Calculated properties

vdW-DF-cx run on Ca2C3 (space group #58) (remark: doubtful: it includes the strain energy of another functional's geometry) finished: formation energy = -0.10 eV atom⁻¹